{"formula": "EtOH adsorbed on a free monolayer of MoS2", "case": "adsorbed as the whole molecule, 0.72 per square nanometre", "xc": "r2SCAN+rVV10", "shortest nonbonded O···S distance between adsorbate O and surface S [angstrom]": 3.26}
{"formula": "Ru_4 adsorbed on pristine CoSi2(111) with an outermost Si-Co-Si trilayer", "case": "unreacted with the surface", "xc": "RPBE", "remark": "the same calculation in r2SCAN+rVV10 missed its lab check; its magnetic state differs between methods; the flat form isn't level", "energy of the heaped or upright form less the flat-lying form [eV]": 5.05}
{"formula": "clean surface of InGaZnO4 in the amorphous phase", "case": "C atom (bonded to 2 H and C, and to Zn of the surface) of intact adsorbed GaEt3, areal coverage of 0.86 per square nanometer", "xc": "PBEsol ΔSCF on r2SCAN+rVV10 geometries", "remark": "its lab check passed, but had no case like this; one small patch, and a learned potential made the glass; partly dissociated, with a bond stretched by over 18%; at best metastable, as a reacted form is lower", "C 1s XPS binding energy referred to the vacuum level of the surface before adsorption and calibrated to a single measured peak [eV]": 290.04}
{"formula": "diamond cubic Si", "sg": "Fd-3m", "case": "Te on Si's site next to a vacancy of Si, net spin 2 μB at charge 0 and 1 μB at charge -1", "xc": "DD-r2SCAN", "remark": "the spin is unsure", "charge-state transition level (0/-) referenced to the VBM [eV]": 0.96, "charge-state transition level (0/-) under the CBM [eV]": 0.18}
{"formula": "cubic Mo (molybdenum)", "sg": "Im-3m", "case": "impurity-diffusion jump of one tin atom into a neighboring molybdenum vacancy, d = 2.73 Å, Δ(x, y, z) = (0.5, 0.5, 0.5) in fractional coordinates", "xc": "RPBE + a wind-force scattering model", "remark": "the same calculation in r2SCAN missed its lab check; its sign is often wrong in transition metals", "wind effective charge–resistivity product K for current along the hop direction (negative if the atom is pushed with the electrons) [μΩ cm]": 59}
{"formula": "amorphous indium zinc oxide with an atomic In:Zn ratio of 1:1", "case": "Zn atom (bonded to 4 O; 3.79 Å from the defect) at an O vacancy (charge 0; the missing O was bonded to 2 In and 1 Zn; nearest metals In at 1.7 Å, Zn at 2.0 Å, In at 2.2 Å, In at 3.1 Å and Zn at 3.8 Å)", "xc": "r²SCAN", "remark": "not checked against measurements; a learned potential made the glass; with the core hole its sign may differ", "initial-state contribution to the Zn 1s binding energy shift from the average over Zn atoms in the defect-free film [eV]": -0.03, "initial-state contribution to the Zn 1s binding energy shift, referenced to the same atom with no defect present [eV]": 0.05}
{"formula": "gaseous Ni(O2CH)2", "case": "name: bis(formato)nickel", "xc": "B2GP-PLYP-D3(BJ)//ωB97X-D3(BJ)", "remark": "not checked against measurements", "vertical detachment energy (VDE) of the anion [eV]": 2.67}
{"formula": "tetragonal NbAs (niobium monoarsenide)", "sg": "I4_1md", "case": "freestanding (001) thin film (t = 1.18 nm), thickness: 8 atomic layers, termination: asymmetric (Nb on top), top-side adsorbate: ordered F at 8.3 atoms/nm², temperature: 300 K, transport axis: in-plane <100> with the lower conductance", "xc": "PBEsol + non-self-consistent spin-orbit coupling on rescaled r2SCAN geometries", "remark": "not checked against measurements", "ballistic conductance per unit width at E − E_F = -0.2 eV [G₀/nm]": 4.78, "ballistic conductance per unit width at E − E_F = -0.1 eV [G₀/nm]": 4.10, "ballistic conductance per unit width at E − E_F = +0.1 eV [G₀/nm]": 2.98, "ballistic conductance per unit width at E − E_F = +0.2 eV [G₀/nm]": 2.03}
{"formula": "monoclinic HfO2", "sg": "P21/c", "case": "P on O's site, in its lowest form at each charge", "xc": "HSE", "remark": "not checked against measurements", "charge-state transition level (+/-) referenced to the VBM [eV]": 3.49, "pressure dependence of the (+1/-1) level above E_V, d(E_T − E_V)/dP [meV/GPa]": -6, "d(E_C − E_T)/dp, +1/-1 level [meV/GPa]": 7}
{"formula": "alpha-quartz silicon(IV) oxide", "case": "C–Ge complex (C_Si–Ge_Si), charge -1, spin 1/2, about C1 symmetry, nucleus: O with 1 Si at 1.60 Å and 1 Ge at 1.81 Å, 1.81 Å from the atom with the most spin", "xc": "HSE", "remark": "this charge is never the stable one", "principal component of A(¹⁷O) with the smallest absolute value [MHz]": -52.4, "intermediate-magnitude principal value of the ¹⁷O hyperfine tensor [MHz]": -52.6, "principal component of A(¹⁷O) with the largest absolute value [MHz]": -70.5, "core-polarization contribution to the ¹⁷O isotropic hyperfine coupling constant [MHz]": 3.52}
{"formula": "HfO2 film on the GaAs(110) substrate", "case": "As atom (bonded to 3 Ga at 2.42 to 2.49 Å and 2 Hf at 2.85 Å; 1.3 Å into the GaAs from the interface) in a stack", "xc": "PBEsol ΔSCF on HSE06 geometries", "remark": "atoms' shifts narrowly missed their lab check; one small model of the interface", "ΔE_B(As 3d) referenced to the average line position inside the GaAs [eV]": -0.11, "initial-state contribution to the As 3d core-level shift relative to the mean line inside the GaAs [eV]": -0.27, "final-state part of the As 3d CLS (vs. GaAs interior mean) [eV]": 0.16}
{"formula": "gas-phase EI fragmentation pathway SiH(OH)3 + e⁻ → Si(OH)3 + H⁺ + 2e⁻", "xc": "PBE0-D3(BJ)//ωB97X-D3(BJ)", "remark": "not checked against measurements", "E_th (thermochemical, 0 K) [eV]": 17.54}
{"formula": "the gas-phase dissociative ionization e⁻ + ZrCl3 → ZrCl2 + Cl⁺ + 2 e⁻", "xc": "CCSD(T)//ωB97X-D3(BJ)", "remark": "not checked against measurements", "E_th (thermochemical, 0 K) [eV]": 18.18}
{"formula": "hydroxylated α-Al2O3(0001) termination with 15.3 μ-OH/nm²", "case": "N atom (in C12H30HfN3; bonded to 2 C and Hf; one of 3 alike) of the adsorbed product of the step O-H* + Hf(NEt2)4 → O-Hf(NEt2)3* + HNEt2, areal coverage of 0.73 per square nanometer", "xc": "PBEsol ΔSCF on r2SCAN+rVV10 geometries", "remark": "not checked against measurements; the product may have lower forms", "core-level N 1s binding-energy shift (relative to N bonded to 2 C and Hf in gaseous Hf(NEt2)4) [eV]": -1.36}
{"formula": "the reaction CH3C(N)NCO* → CH3CN* + NCO* on Cu(111)", "xc": "rev-vdW-DF2", "breaking C-N bond distance at the TS [angstrom]": 1.93, "transition-state imaginary-mode wavenumber with immobile slab atoms, sign dropped [cm⁻¹]": 256, "q_ads(TS), net Bader charge [e]": -0.66, "zero-point vibrational energy correction to the forward reaction barrier [eV]": -0.07}
{"formula": "Si vacancy near the interface of HfO2/SiO2 on Si0.75Ge0.25(001) strained to Si", "case": "1.7 Å into the Si0.75Ge0.25 from interface 1, the upper (001) face of Si0.75Ge0.25 against SiO2, at a site bonded to 1 Ge + 3 Si", "xc": "HISS", "remark": "one site in one model; a nearby site is lower; a lower state of another sort isn't counted; includes a wider rearrangement of the stack; not converged with the cell's size; the same calculation in HSE06 missed its lab check", "effective electron correlation energy, U_eff, of the defect in charge state -1 [eV]": 0.66}
{"formula": "amorphous Si3N4 with 4.3 NH2 and 4.3 NH per nm²", "case": "bis(ethylbenzene)molybdenum adsorbed on a full inhibitor layer of acetic acid (bound by AcOH + NH2* → C2H3O2* + NH3; 4.3 per nm²), less one molecule per cell,, 1.16 nm² cell, gas at 10 Pa", "xc": "transition-state theory on ωB97M-V//r2SCAN+rVV10", "remark": "not checked against measurements; one patch of a glass that a learned potential made; the slab has a lower form; with estimated vibrations", "log₁₀ of the equilibrium fractional surface coverage of the undissociated molecule at 250 °C, reactions excluded": -3.1}
{"formula": "orthorhombic platinum antimonide Pt3Sb2", "sg": "Ibam", "case": "r2SCAN-relaxed structure, c < a < b", "xc": "r²SCAN", "areal ballistic conductance for transport normal to the (111) plane [×10¹⁵ S/m²]": 0.321}
{"formula": "Mn single atom + V_S(top) in free-standing 1H-WS2 monolayer", "xc": "rev-vdW-DF2 on r2SCAN+rVV10 geometries", "remark": "not checked against measurements; assumes that the spin changes freely", "E_b(top→bottom) through the sheet, referenced to the landing site [eV]": 4.62, "energy barrier for penetration through the sheet from below, measured from the landing site [eV]": 2.24}
{"formula": "gas-phase activation of NH3 by Rh(Me-amd)(CO)2 to give the oxidative addition product RhH(Me-amd)(NH2)(CO)2", "case": "Me-amd: N,N'-dimethylacetamidinate", "xc": "r2SCAN-D4//ωB97X-D3(BJ)", "remark": "the same calculation in ωB97M-V missed its lab check on transition metals' reaction enthalpies; a species has a lower, rearranged form", "298 K reaction enthalpy [kJ/mol]": 87.8}
{"formula": "gas-phase dissociation HfF2(NMe2)2⁺ → HfF2(NMe2) + NMe2⁺", "xc": "ωB97M-V//ωB97X-D3(BJ)", "remark": "not checked against measurements; a ground state's spin is unsure; the ion is taken intact, though it has a lower isomer", "ΔE of dissociation at 0 K [eV]": 5.11}
{"formula": "CsCl-type RuSi(110) with 6.7 Cl/nm² at its interface with another CsCl-type RuSi(110)", "case": "from bottom to top, no twist between close-packed directions", "xc": "r²SCAN", "remark": "an idealized interface", "Q_Bader/A of the Cl [e/nm²]": -3.9}
{"formula": "Ru in place of one Ti atom 1.3 Å below the Al-terminated Al3Ti(110) surface", "xc": "rev-vdW-DF2", "Ru z-coordinate relative to the top atoms of the clean slab (positive towards vacuum) [angstrom]": -1.46, "off-site displacement of Ru [angstrom]": 0.21, "minimum Ru–Al interatomic distance [angstrom]": 2.52, "Bader charge on Ru [e]": -2.27, "maximum atomic displacement d_max in the host [angstrom]": 0.08}
{"formula": "the gas-phase dissociative electron attachment e⁻ + CoClBr → CoCl + Br⁻", "xc": "PBE0-D3(BJ)//ωB97X-D3(BJ)", "remark": "not checked against measurements", "E_th (thermochemical, 0 K) [eV]": 0.44}
{"formula": "isolated Ru adatom at the B-type step of Ru(0001), triangular microfacet, with every third step-edge site occupied by Sb", "xc": "GGA-PBEsol", "remark": "the adatom is metastable, as it's lower once it enters or rearranges the surface; functionals disagree on its spin; the added element's arrangement is assumed", "E_step − E_terrace (adatom at the lower step edge) [eV]": -0.611}
{"formula": "orthorhombic TiSi2 (titanium disilicide)", "sg": "Fddd", "case": "0.2 at.% Si-rich, lattice parameters ordered a < b < c", "xc": "r2SCAN + transition-state theory with r2SCAN vibrations", "remark": "this method missed its lab check on diffusion in compounds; leaves out a mechanism that could be faster; a lower path may exist", "diffusion activation energy Q of Si along [010] for net transport, not tracer diffusion, at 300 °C [eV]": 1.66, "base-10 logarithm of the net-transport diffusion coefficient of silicon along [010], as distinct from its tracer value, in cm²/s at 100 °C": -25.2, "base-10 logarithm of the net-transport diffusion coefficient of silicon along [010], as distinct from its tracer value, in cm²/s at 300 °C": -17.3, "base-10 logarithm of the net-transport diffusion coefficient of silicon along [010], as distinct from its tracer value, in cm²/s at 400 °C": -15.2, "frequency factor D_0 of the silicon net-transport diffusivity (not the tracer value), b-axis direction [cm²/s]": 0.002, "activation volume for net-transport (non-tracer) diffusion of Si along the b axis [atomic volumes]": 0.30}
{"formula": "bare W(110)", "case": "etch step HF(g) → F (on 1 W) + H (on 2 W) (HF breaking its H-F bond), 1.13 nm² cell", "xc": "r2SCAN+rVV10", "ΔZPE of activation from the adsorbed state [eV]": -0.12, "ZPE correction to the transition-state energy (vs. separated reactants) [eV]": -0.10, "ZPE correction to the adsorption energy before reaction [eV]": 0.02, "ZPE correction to the reaction energy (separated reactants → product) [eV]": -0.03}
{"formula": "amorphous mixed oxide of indium, gallium and zinc in the atomic proportions 1:1:4", "case": "Zn atom (bonded to 4 O; to 5 O without the defect; 2.48 Å from the defect) at an O vacancy (charge +2; the missing O was bonded to 1 In and 3 Zn; nearest metals In at 1.6 Å, Zn at 2.5 Å, Zn at 2.5 Å, Zn at 2.7 Å and Ga at 3.0 Å)", "xc": "LAK on r2SCAN geometries", "remark": "such values missed their lab check; a learned potential made the glass", "⁶⁷Zn quadrupole coupling C_Q (eQV_zz/h) [MHz]": 40.7}